DFT results

Formula & Symmetry & Case & Method & Remark & Result & experiment \\
\hline
cubic Fe$_3$InO$_6$ & Ia-3, #206 & - & r²SCAN+U & - & mean atomic volume 11.1 A^3/atom & - \\
monoclinic Ti$_4$V$_2$O$_{13}$ & C2/c, #15 & - & r²SCAN+rVV10 & - & formation energy from the elements -3.04 eV/atom & - \\
LiAgSe & P4/nmm & - & r²SCAN+D4 & - & modulus of elasticity in shear 20 GPa; Young modulus 53 GPa & - \\
orthorhombic Li$_4$Bi$_3$ & Immm, #71 & - & vdW-DF3-opt2 & - & formation energy from the elements -0.41 eV/atom & - \\
rhombohedral La$_2$CuAlO$_6$ & R-3, #148 & - & r²SCANh & - & mean atomic volume 11.2 A^3/atom & - \\
tetragonal BeAl$_2$SiN$_4$ & I-4, #82 & - & r²SCAN+rVV10 & - & theoretical density 3.27 g/cm³; E$_{compound}$ − E$_{competing}$ phases 39 meV atom⁻¹; cohesive energy per atom 5.95 eV/atom & - \\
monoclinic LiBaMgGaGeN$_4$ & P2/m, #10 & - & HSE & - & computed band gap E$_g$ 2.48 eV & - \\
rhombohedral Tl$_3$Ni$_4$InO$_{14}$ & R-3m, #166 & temperature: 900, bands: hse06, carriers: electrons, doping: 19 & phonons at Γ and the response to a field (r²SCAN+U) & - & ε$_s$ (AMSET input) 19.7; effective polar optical phonon energy ħω_po 34 meV & - \\
tetragonal SrLaSe$_2$ & P4/mmm, #123 & - & r²SCAN+rVV10 & - & formation energy from the elements -2.29 eV/atom & - \\
orthorhombic ScWB$_4$ & Pbam, #55 & temperature: 600, bands: hse06, doping: 20 & Boltzmann transport in two models of scattering (r²SCAN's bands fitted to HSE06's, with spin-orbit coupling) & - & dual-sign Seebeck coefficient at 600 K 48 μV K⁻¹ & - \\
monoclinic AcBi$_2$ & C2/m, #12 & - & r²SCAN with the coupling to phonons & - & electronic specific heat coefficient γ calculated with r2SCAN 4.16 mJ/(mol K²) & - \\
Ti7SiO16 & R-3 & - & r²SCANh, of the electrons alone, at long wavelengths & - & refractive index anisotropy (Δn) 0.081; refractive index 2.696 & - \\
Fe3Ga2Si3 & P-1 & - & r²SCAN & the magnetic order is undecided & net spin moment 0.00 μB per atom & - \\
Gd3BiO3 & C2/m & - & r²SCAN & - & theoretical density 8.81 g/cm³; E$_{compound}$ − E$_{competing}$ phases 8 meV atom⁻¹; cohesive energy per atom 6.23 eV/atom & - \\
tetragonal V$_2$O$_5$ & P4/n, #85 & temperature: 300 & r²SCAN+rVV10 & - & c-axis phonon thermal conductivity κ$_{ph}$ at T = 300 K (Boltzmann transport equation, r²SCAN meta-GGA) 1.76 W/mK & V2O5 (Pmmn): thermal conductivity = 4.4 W/(m K) (298 K) \\
orthorhombic Sr$_3$Bi$_2$S$_5$F$_2$ & Imm2, #44 & - & HSE & - & mean atomic volume 23.9 A^3/atom & - \\